Computed values

| formula | space group | functional | result |
|---|---|---|---|
| RbMn(PO4)2 | P-1 | r2SCAN+U | VBM offset between the two spin channels 0.24 eV; opposite-spin conduction band edge above the CBM 2.66 eV |
| tetragonal GdCdSbO | P4/nmm | HSE | calculated direct band gap 1.59 eV; bandgap calculated with spin–orbit coupling (SOC) 0.74 eV |
| tetragonal Mg<sub>2</sub>AuGaSe<sub>4</sub> | I-42m | r2SCAN+rVV10 | electron effective mass 0.15 mₑ |
| NbV6Mo5 | Cmmm | r²SCAN | average Bader volume of Nb 16.3 Å³; average Bader volume of V 11.1 Å³; average Bader volume of Mo 18.2 Å³ |
| orthorhombic La<sub>2</sub>Cu<sub>3</sub>Ga<sub>5</sub> | Ibam | r²SCAN | number of electrons in occupied 5d states per La atom 2.2; occupied La 5d band center relative to the Fermi level -2.26 eV; number of electrons in occupied 4f states per La atom 0.2; occupied La 4f band center relative to the Fermi level -1.70 eV; number of electrons in occupied 3d states per Cu atom 9.7; occupied Cu 3d band center relative to the Fermi level -3.24 eV |
| orthorhombic CoPt<sub>6</sub>Zn<sub>5</sub> | Immm | r²SCAN | plasma frequency 4.98 eV; root-mean-square Fermi velocity 7.08 ×10⁵ m/s; product of electrical resistivity ρ and carrier mean free path λ 14.9 ×10⁻¹⁶ Ω m²; ħω_p,min 4.13 eV; plasma frequency along the direction where it is highest 5.95 eV; product of resistivity and electron mean free path along the most favourable axis 11.0 ×10⁻¹⁶ Ω m² |
| Sc4AgZn5 | P4/mmm | r²SCAN | distance between the nearest silver and zinc atoms 2.75 angstrom; distance between the nearest scandium and zinc atoms 2.86 angstrom |
| monoclinic Ba<sub>6</sub>Pd<sub>2</sub>I<sub>3</sub>Br | C2/m | r2SCAN+rVV10 | main component V<sub>zz</sub> of the EFG tensor at Br 2.24 ×10²¹ V/m²; asymmetry parameter of the electric field gradient at Br 0.05; Br NQCC (absolute value) 16.7 MHz; highest zero-field quadrupole resonance frequency of the Br nuclei 8.36 MHz |